Calculated properties

[r²SCAN] amorphous indium gallium zinc oxide with an atomic ratio of In:Ga:Zn = 2:3:1, In atom (bonded to 5 O; to 6 O without the defect; 3.16 Å from the defect) at interstitial H (charge -1; as a hydroxyl; nearest metals In at 2.6 Å, In at 2.7 Å, In at 2.7 Å, In at 2.8 Å and In at 2.9 Å) (remark: such values missed their lab check, which had only other elements; a learned potential made the glass; it may ionize in a larger cell; metals trap two of the electrons, and in HSE06 such forms are almost never as stable as charge +1; includes a lasting rearrangement of the glass; the sign means little, as η is near 1): indium-115 quadrupolar coupling C_Q = 179 MHz, quadrupolar asymmetry parameter ηQ = 0.95
[LAK on r2SCAN geometries] amorphous ternary oxide containing indium and gallium in a mole ratio of 1 to 2, In atom (bonded to 5 O; 3.91 Å from the defect) at an O vacancy (charge +2; the missing O was bonded to 2 In and 2 Ga; nearest metals Ga at 2.3 Å, In at 2.4 Å, Ga at 2.4 Å, In at 2.4 Å and Ga at 3.3 Å) (remark: such values missed their lab check, which had only other elements; a learned potential made the glass): indium-115 quadrupolar coupling C_Q = -231 MHz
[HSE06 on r2SCAN geometries] amorphous indium gallium zinc oxide with an atomic ratio of In:Ga:Zn = 10:1:1, In atom (bonded to 6 O; 2.99 Å from the defect) at interstitial H (charge +1; as a hydroxyl; nearest metals In at 2.8 Å, In at 2.9 Å, In at 2.9 Å, In at 3.0 Å and In at 3.0 Å) (remark: such values missed their lab check, which had only other elements; a learned potential made the glass; includes a lasting rearrangement of the glass): indium-115 quadrupolar coupling C_Q = -149 MHz
[LAK on r2SCAN geometries] amorphous ternary oxide containing indium and gallium in a mole ratio of 2 to 1, In atom (bonded to 5 O at 2.05 to 2.21 Å), melt-quench model no. 7, without defects (remark: such values missed their lab check, which had only other elements; a learned potential made the glass): indium-115 quadrupolar coupling C_Q = 178 MHz
[LAK on r2SCAN geometries] amorphous ternary oxide containing indium and gallium in a mole ratio of 3 to 1, In atom (bonded to 5 O at 2.07 to 2.19 Å), melt-quench model no. 7, without defects (remark: such values missed their lab check, which had only other elements; a learned potential made the glass): indium-115 quadrupolar coupling C_Q = 350 MHz
[r²SCAN] amorphous-phase In2O3, In atom (bonded to 5 O; to 4 O without the defect; 3.25 Å from the defect) at an O vacancy holding one H (charge -1; as H on metal; the missing O was bonded to 3 In; nearest metals In at 1.7 Å, In at 1.9 Å, In at 2.2 Å, In at 3.3 Å and In at 3.7 Å) (remark: such values missed their lab check, which had only other elements; a learned potential made the glass; the structure isn't a minimum in HSE06; it may ionize in a larger cell; metals trap two of the electrons, and in HSE06 such forms are almost never as stable as charge +1): indium-115 quadrupolar coupling C_Q = -165 MHz, quadrupolar asymmetry parameter ηQ = 0.66
[r2SCAN with semicore states] amorphous In-Zn oxide (In:Zn = 5:1), In atom (bonded to 7 O at 2.10 to 2.53 Å), defect-free, quenched sample 6 (remark: such values missed their lab check, which had only other elements; a learned potential made the glass): indium-115 quadrupolar coupling C_Q = -293 MHz
[HSE06 on r2SCAN geometries] amorphous indium gallium zinc oxide with an atomic ratio of In:Ga:Zn = 3:1:1, In atom (bonded to 5 O; 2.68 Å from the defect) at interstitial H (charge -1; as a hydroxyl; nearest metals In at 2.7 Å, In at 2.7 Å, In at 2.7 Å, In at 2.8 Å and Ga at 3.1 Å) (remark: such values missed their lab check, which had only other elements; a learned potential made the glass; metals trap two of the electrons, and in HSE06 such forms are almost never as stable as charge +1; includes a lasting rearrangement of the glass): indium-115 quadrupolar coupling C_Q = 277 MHz
[r2SCAN with semicore states] amorphous indium gallium zinc oxide with an atomic ratio of In:Ga:Zn = 3:2:1, In atom (bonded to 6 O at 2.09 to 2.40 Å), melt-quench model no. 5, without defects (remark: such values missed their lab check, which had only other elements; a learned potential made the glass): indium-115 quadrupolar coupling C_Q = -182 MHz
[HSE06 on r2SCAN geometries] amorphous In-Zn oxide (In:Zn = 2:1), In atom (bonded to 5 O; to 4 O without the defect; 2.71 Å from the defect) at interstitial H (charge -1; as a hydroxyl; nearest metals In at 2.4 Å, In at 2.5 Å, Zn at 2.6 Å, In at 2.7 Å and In at 2.8 Å) (remark: such values missed their lab check, which had only other elements; a learned potential made the glass; it may ionize in a larger cell; metals trap two of the electrons, and in HSE06 such forms are almost never as stable as charge +1; includes a lasting rearrangement of the glass): indium-115 quadrupolar coupling C_Q = 206 MHz
[LAK on r2SCAN geometries] amorphous In-Zn oxide (In:Zn = 1:1), In atom (bonded to 5 O at 2.06 to 2.17 Å), defect-free, quenched sample 5 (remark: such values missed their lab check, which had only other elements; a learned potential made the glass): indium-115 quadrupolar coupling C_Q = -71 MHz
[LAK on r2SCAN geometries] amorphous In-Ga oxide (In:Ga = 1:1), In atom (bonded to 4 O and 1 H; to 5 O without the defect; 2.10 Å from the defect) at an O vacancy holding one H (charge +1; as H on metal; the missing O was bonded to 3 In and 1 Ga; nearest metals In at 2.0 Å, In at 2.1 Å, Ga at 2.4 Å, In at 2.6 Å and In at 3.8 Å) (remark: such values missed their lab check, which had only other elements; a learned potential made the glass): indium-115 quadrupolar coupling C_Q = -221 MHz